{"compound": "ordered Rb1.5K0.5HF", "space_group": "I4/mmm, #139", "method": "revPBE+D3(BJ)", "computed largest energy gap near the Fermi level [eV]": 3.696, "computed occupied-unoccupied gap [eV]": 3.696}
{"compound": "ZrTi3Si8", "space_group": "Cm", "system": "neutral Zr-on-Ti antisite (site 1 of 2), 24-atom cell, from the pure elements", "method": "DFT (PBEsol)", "E_f [eV]": -0.02}
{"compound": "ordered Sn0.5Si0.5O2", "space_group": "I41md, #109", "method": "TPSS", "remark": "doubtful: it includes the strain energy of another functional's geometry", "formation energy per atom [eV atom⁻¹]": -2.10}
{"compound": "Hf1 N8 Pb1 Si4", "space_group": "R3m, #160", "method": "DFT-LDA", "remark": "doubtful: the gap is so narrow that the bands may be inverted", "electron effective mass m* [m0]": 0.22}
{"compound": "Mn2 O3 S1", "space_group": "Pmc21, #26", "method": "DFT (PBEsol)", "average distance d_avg from S to the 3 nearest atoms [Å]": 2.277}
{"compound": "S2 Zr1", "space_group": "P63/mmc, #194", "system": "two-dimensional (2D) nanosheet, 2L", "method": "PBE+D3(BJ)", "electron affinity χ [eV]": 5.99}
{"compound": "vacancy-ordered double perovskite Cs2TeI6", "method": "PBE0@PBE", "computed lowest direct bandgap [eV]": 2.913}
{"compound": "Mn1 O4 Si1", "space_group": "Cmmm, #65", "method": "DFT (PBE)", "a-axis length [Å]": 6.164, "b-axis lattice constant [Å]": 6.186, "cell parameter along the c axis [Å]": 2.755}
{"compound": "ZnSiO3", "space_group": "C2/m", "method": "DFT (PBEsol)", "a-axis length [Å]": 11.32, "b-axis lattice constant [Å]": 2.797, "cell parameter along the c axis [Å]": 5.952, "ρ [g/cm3]": 5.092, "⟨dNN⟩ [Å]": 1.806, "β angle of the conventional unit cell [deg]": 101.8, "experiment": "ZnSiO3 (ilmenite, R-3): density 5.253 g/cm³ (X-ray density, powder X-ray diffraction)"}
{"compound": "L21 Co2MnGa", "system": "neutral Mn-on-Co antisite defect (MnCo), 32-atom supercell, referenced to the pure elements", "method": "DFT (PBEsol)", "remark": "doubtful", "E_f [eV]": 0.11}
{"compound": "ordered W0.5Mo1.5PtAg", "space_group": "Pm, #6", "method": "SevenNet-0 (machine-learned potential)", "formation energy per atom [eV atom⁻¹]": 0.08}
{"compound": "Al3 As2 In3 Sb4", "space_group": "Cm, #8", "method": "MACE-MPA-0+D3(BJ) (machine-learned potential)", "bulk modulus K [GPa]": 54}
{"compound": "InGaAlAs3", "space_group": "P3m1", "system": "(11-20) surface, 8.3 Å film", "method": "PBE+D3(BJ)", "remark": "doubtful: it includes the strain energy of another functional's geometry", "surface energy [J/m²]": 0.74}
{"compound": "(110)-oriented Sn1 Te4 W1 surface", "space_group": "Imma, #74", "system": "8.4-Å-thick slab", "method": "DFT (PBEsol)", "average DOS within approximately ±0.2 eV of the Fermi level [states/eV per atom]": 0.523}
{"compound": "(11-20)-oriented ordered Ga0.4Al0.6As surface", "space_group": "Cm, #8", "system": "4.0-Å-thick slab", "method": "r2SCAN meta-GGA", "electron affinity χ [eV]": 3.62}
{"compound": "(010)-oriented Ta1 W1 surface", "space_group": "Cmmm, #65", "system": "13.9-Å-thick slab", "method": "SevenNet-0 (machine-learned potential)", "surface energy [J/m²]": 2.56}
{"compound": "Co2 Ni3 Si10", "space_group": "C2/m, #12", "system": "neutral Co vacancy (VCo), 45-atom supercell, referenced to the pure elements", "method": "PET-OMat-S (machine-learned potential)", "E_f [eV]": 2.77}
{"compound": "CoNi3B2", "space_group": "Fmm2", "system": "(110) surface, 7.3 Å film", "method": "PET-OMat-S (machine-learned potential)", "surface energy [J/m²]": 2.36}
{"compound": "(001)-oriented Cr2 Ge6 Mo1 surface", "space_group": "C222, #21", "system": "13.4-Å-thick slab", "method": "DFT (PBEsol)", "remark": "doubtful", "work function Φ [eV]": 4.53}
{"compound": "Mn1 Ni1 Se1 Te1", "space_group": "P3m1, #156", "method": "DFT (PBE)", "remark": "doubtful", "lowest zone-center optical phonon frequency (negative if imaginary) [cm⁻¹]": 92.64}
{"compound": "(11-20)-oriented Al2 N1 P1 surface", "space_group": "R3m, #160", "system": "8.6-Å-thick slab", "method": "PET-OMat-S (machine-learned potential)", "surface energy [J/m²]": 0.44}
{"compound": "ordered Ge1.5Si1.5N4", "space_group": "R-3m, #166", "system": "neutral N vacancy (VN) (next to 3 Ge and 1 Si), 28-atom supercell, referenced to the pure elements", "method": "DFT (PBE)", "E_f [eV]": 3.31}
{"compound": "(001)-oriented ordered Ge0.4Si0.6 surface", "space_group": "C2/m, #12", "system": "H-terminated 10.6 Å slab", "method": "RPBE", "ionisation energy [eV]": 4.77}
{"compound": "(010)-oriented ordered Mg0.75Zn0.25O surface", "space_group": "C2/m, #12", "system": "6.0-Å-thick slab", "method": "PBE+D3(BJ)", "computed lowest direct bandgap [eV]": 1.370}